Formula & Space group & System & Theory & Remark & Result \\
\hline
ZrSi2-type titanium digermanide & - & - & PBEsol & - & shear modulus 82 GPa; Young's modulus 199 GPa \\
hexagonal Nb2Si (niobium silicide) & P6222 & - & r²SCAN & - & compression modulus 202 GPa \\
rhombohedral Gd4V3O4Se5 & R-3m & - & r²SCAN & - & cell volume per atom 18 Å³/atom \\
rhombohedral NdMgAlGeTe2 & R-3m & - & r²SCAN & 4f levels left out & calculated minimum direct band gap 0.49 eV; bandgap calculated with spin–orbit coupling (SOC) 0.12 eV \\
cubic Co4ZnAl3 intermetallic & Im-3m & (2 1 1) facet, ISPIN = 1 & r²SCAN & - & specific surface energy 2.9 J m⁻² \\
monoclinic Sc2Hf3N6 (scandium hafnium nitride) & C2/m & - & r²SCAN & - & compression modulus 201 GPa \\
monoclinic Ga2AlRhO6 (gallium aluminum rhodium oxide) & P21/m & - & HSE06 & - & calculated band-gap energy 3.5 eV \\
Rb2GdLuO4 & P2/m & - & r2SCAN+U ΔSCF, scaled to measurement & - & estimated lowest 4f→5d absorption energy of Ce³⁺ 2.20 eV \\